DFT results

Crystal; Symmetry; System; Functional; Remark; Result
CoLa2Ba2Te2O12; R-3; neutral interstitial fluorine (F_i), supercell of 38 atoms; r²SCAN+rVV10; -; "net spin moment of the cell 7 μB; largest spin moment on one atom 2.946 μB"
CoPt6Sn; P4/mmm; neutral Co-on-Sn antisite, 32-atom cell; r²SCAN+rVV10; doubtful; net spin moment of the cell 3.378 μB
AgBC4N4; P-43m; yttrium on the silver site (Y_Ag), substitution level 1/4; DFT-PBEsol; -; "net spin moment of the cell 2 μB; largest spin moment on one atom 0.286 μB"
monteponite (CdO); -; gadolinium on the cadmium site (Gd_Cd), substitution level 1/16; HSE12s; -; "net spin moment of the cell 7.003 μB; largest spin moment on one atom 6.900 μB"
scheelite-type HfGeO4; -; lithium on the germanium site (Li_Ge), substitution level 1/8; LDA+U; -; "net spin moment of the cell 3 μB; largest spin moment on one atom 0.446 μB"
KHg2AlS4; I222; neutral Hg-on-Al antisite, 32-atom cell; DFT (LDA); doubtful: the moment doesn't fit the electron count, so bands are partly filled on this k-mesh; "net spin moment of the cell 0.565 μB; largest spin moment on one atom 0.054 μB"
chalcopyrite MgGeP2; -; zirconium on the magnesium site (Zr_Mg), substitution level 1/10; rMGGAC; -; "net spin moment of the cell 1.998 μB; largest spin moment on one atom 0.846 μB"
TlKRb2I4; P2/m; neutral vacant iodine site (Va_I) (next to 2 K, 3 Rb and 1 Tl), supercell of 32 atoms; DFT-r2SCAN; -; "net spin moment of the cell 1 μB; largest spin moment on one atom 0.242 μB"
CoY2S2Te2O14; P-1; hafnium on the yttrium site (Hf_Y), substitution level 1/4; DFT-r2SCAN; -; "net spin moment of the cell 5 μB; largest spin moment on one atom 2.629 μB"
ε-InSe; P-6m2; Nb substituting for Se (site 2 of 2), 1 in 16; GAM; doubtful: the moment doesn't fit the electron count, so bands are partly filled on this k-mesh; "net spin moment of the cell 0.779 μB; largest spin moment on one atom 0.670 μB"
AuScO3; Cmmm; neutral vacant gold site (Va_Au) (site 2 of 2), supercell of 30 atoms; r²SCAN+D3(BJ); -; "net spin moment of the cell 1 μB; largest spin moment on one atom 0.517 μB"
In3Sc2YN6; Pmm2; neutral vacant indium site (Va_In) (site 3 of 3), supercell of 24 atoms; DFT (LDA); doubtful; "net spin moment of the cell 0.162 μB; largest spin moment on one atom 0.022 μB"
ordered MgSe0.25Te0.75; R3m; bromine on the selenium site (Br_Se), substitution level 1/4; mBEEF; doubtful: the moment doesn't fit the electron count, so bands are partly filled on this k-mesh; "net spin moment of the cell 0.767 μB; largest spin moment on one atom 0.030 μB"
Te4O9; R-3; iridium on the tellurium site (Ir_Te) (6-fold site), substitution level 1/16; rVV10; -; "net spin moment of the cell 3 μB; largest spin moment on one atom 1.157 μB"
YScCu2O4; P-3m1; Cl substituting for O (site 2 of 2), 1 in 16; TASK; -; "net spin moment of the cell 0.997 μB; largest spin moment on one atom 0.155 μB"
L12 FeNi3; Pm-3m; rhenium on the nickel site (Re_Ni), substitution level 1/24; DFT-r2SCAN; doubtful; net spin moment of the cell 39.52 μB
Al3In3P5As; P1; silicon on the indium site (Si_In) (site 2 of 3), substitution level 1/6; AM05; doubtful; "net spin moment of the cell 0.007 μB; largest spin moment on one atom 0.001 μB"
SeO2; Pmc2_1; bismuth on the selenium site (Bi_Se) (site 2 of 2), substitution level 1/8; PBEsol+D3; -; "net spin moment of the cell 1 μB; largest spin moment on one atom 0.611 μB"
AlGaMgO4; Cm; neutral antisite magnesium on the gallium sublattice (Mg_Ga), supercell of 28 atoms; DFT-r2SCAN; -; "net spin moment of the cell 1 μB; largest spin moment on one atom 0.273 μB"
Cd2Ge2PAs3; C2; silicon on the arsenic site (Si_As) (site 1 of 2), substitution level 1/12; DFT-r2SCAN; doubtful: the moment doesn't fit the electron count, so bands are partly filled on this k-mesh; "net spin moment of the cell 0.889 μB; largest spin moment on one atom 0.152 μB"
Zn2Cd4Se5Te; Cm; neutral vacant zinc site (Va_Zn) (next to 2 Se and 2 Te), supercell of 36 atoms; r²SCAN+D4; doubtful: the moment doesn't fit the electron count, so bands are partly filled on this k-mesh; "net spin moment of the cell 0.888 μB; largest spin moment on one atom 0.155 μB"
hexagonal GaYO3; P6_3cm; mercury on the gallium site (Hg_Ga), substitution level 1/6; TASK; -; "net spin moment of the cell 1.004 μB; largest spin moment on one atom 0.189 μB"
Ba5Nb4O15; P-3m1; Mn substituting for Nb (3-fold site), 1 in 4; SCAN+rVV10; doubtful: the cell isn't fully relaxed; "net spin moment of the cell 2.002 μB; largest spin moment on one atom 2.004 μB"
Ca2RaSb2; P-3m1; tin on the antimony site (Sn_Sb), substitution level 1/12; DFT-r2SCAN; -; "net spin moment of the cell 1 μB; largest spin moment on one atom 0.368 μB"
Zn3Se2Te; I-4m2; bismuth on the selenium site (Bi_Se), substitution level 1/10; DFT-r2SCAN; -; "net spin moment of the cell 0.946 μB; largest spin moment on one atom 0.216 μB"
ZrV2MgO6; R3; neutral interstitial fluorine (F_i), supercell of 40 atoms; DFT-PBEsol; -; "net spin moment of the cell 15 μB; largest spin moment on one atom 1.499 μB"
Ba6Ni5O15; R32; As substituting for Ni (site 2 of 3), 1 in 5; DFT-r2SCAN; -; "net spin moment of the cell 3 μB; largest spin moment on one atom 1.605 μB"
NbLi2O3; C2/m; cadmium on the lithium site (Cd_Li) (site 3 of 3), substitution level 1/12; r²SCAN+D3(BJ)-ATM; -; "net spin moment of the cell 1 μB; largest spin moment on one atom 0.121 μB"
GaInB2N4; I-42m; neutral vacant indium site (Va_In), supercell of 32 atoms; OFR2; -; "net spin moment of the cell 2.983 μB; largest spin moment on one atom 0.473 μB"
In5GaAs4Sb2; Pmm2; neutral In vacancy (site 1 of 5), 24-atom cell; DFT-r2SCAN; doubtful: the moment doesn't fit the electron count, so bands are partly filled on this k-mesh; "net spin moment of the cell 1.148 μB; largest spin moment on one atom 0.263 μB"
Al5GaAs4Sb2; P3m1; lead on the aluminum site (Pb_Al) (site 2 of 5), substitution level 1/20; DFT-HSE06; doubtful; "net spin moment of the cell 0.000 μB; largest spin moment on one atom 0.000 μB"
Zn2SiO4; I-42d; Be substituting for Si, 1 in 6; DFT-PBEsol; -; "net spin moment of the cell 2 μB; largest spin moment on one atom 0.309 μB"